Simulation summary

In4ScAlN6 (P3m1), at 15 GPa; DFT-PBEsol; min. optical phonon freq. at Γ (imag. as negative) 42.87 1/cm
GaInCuNaO₄ (P3m1, #156); SevenNet-0 (machine-learned potential); min. optical phonon freq. at Γ (imag. as negative) -113.6 1/cm
IrLi₈O₆ (P6₃cm, #185); MACE-MPA-0 (machine-learned potential); min. optical phonon freq. at Γ (imag. as negative) -53.97 1/cm
BaCsClI₂ (P4/mmm, #123); MACE-MPA-0 (machine-learned potential); min. optical phonon freq. at Γ (imag. as negative) -33.30 1/cm
potassium wolframate (C2/m, #12), +1.6% (001) biaxial strain, out-of-plane dimension fixed; DFT-PBEsol; min. optical phonon freq. at Γ (imag. as negative) 28.09 1/cm
Al₂CS (R3m, #160), -3% (0001) biaxial strain, out-of-plane dimension fixed; DFT-PBE; min. optical phonon freq. at Γ (imag. as negative) 140.6 1/cm; average high-frequency dielectric constant 7.077; orientationally averaged refractive index in the long-wavelength limit 2.660
Sn₃Ge₂Si (P3m1, #156); PET-OMat-S (machine-learned potential); min. optical phonon freq. at Γ (imag. as negative) 42.68 1/cm
Sc₃BSn (Pm-3m, #221), in the unit cell of Sc₃BPb; BLYP; min. optical phonon freq. at Γ (imag. as negative) 108.8 1/cm
Al₂AsSb (R3m, #160); PET-MAD-S 1.6 (machine-learned potential); min. optical phonon freq. at Γ (imag. as negative) 61.18 1/cm
Ti3SiSe8 (C2/m); SevenNet-0 (machine-learned potential); min. optical phonon freq. at Γ (imag. as negative) -104.9 1/cm
Ni2AsSb (P-6m2), at 8 GPa; DFT-PBE; min. optical phonon freq. at Γ (imag. as negative) 134.5 1/cm
SnPtCdLi (F-43m, #216), in the unit cell of LiMgPtSn; PET-MAD-S 1.6 (machine-learned potential); min. optical phonon freq. at Γ (imag. as negative) 127.4 1/cm
Ga₃InAl₂As₆ (P31m, #157), +1.6% (0001) biaxial strain, out-of-plane dimension fixed; MACE-MPA-0 (machine-learned potential); min. optical phonon freq. at Γ (imag. as negative) 58.36 1/cm
δ′-niobium mononitride, +2% [0001] uniaxial strain, lateral dimensions fixed; PET-OMAD-S (machine-learned potential); min. optical phonon freq. at Γ (imag. as negative) 179.9 1/cm
Mg4TeSe3 (P-43m); DFT-PBEsol; min. optical phonon freq. at Γ (imag. as negative) 64.56 1/cm; average high-frequency dielectric constant 5.002
Pb₂CGe (P-4m2, #115); DFT-PBE; min. optical phonon freq. at Γ (imag. as negative) 40.88 1/cm
Si₂CGe (P3m1, #156), uniaxial strain ∥ [0001]: -2.4%; DFT-PBEsol; min. optical phonon freq. at Γ (imag. as negative) 88.97 1/cm
V₆AsN₂ (P312, #149); PET-OMAD-S (machine-learned potential); min. optical phonon freq. at Γ (imag. as negative) -70.09 1/cm
HfTiO4 (I-4m2), -1.6% biaxial strain in the (001) plane; MACE-MPA-0 (machine-learned potential); min. optical phonon freq. at Γ (imag. as negative) -89.68 1/cm
Sn₂PbCaO₆ (Amm2, #38); MACE-MPA-0 (machine-learned potential); min. optical phonon freq. at Γ (imag. as negative) -61.01 1/cm
AlB₂N₃ (Cm, #8), +2% [001] uniaxial strain, lateral dimensions fixed; DFT-PBE; min. optical phonon freq. at Γ (imag. as negative) 170.5 1/cm; average high-frequency dielectric constant 4.864
GaInPSb (Pmm2, #25); DFT-PBEsol; min. optical phonon freq. at Γ (imag. as negative) 48.87 1/cm
BeKSb (P6₃mc, #186); DFT-PBEsol; min. optical phonon freq. at Γ (imag. as negative) -28.21 1/cm
BiCuCa₂O₄ (P4/mmm, #123); MACE-MPA-0 (machine-learned potential); min. optical phonon freq. at Γ (imag. as negative) -192.6 1/cm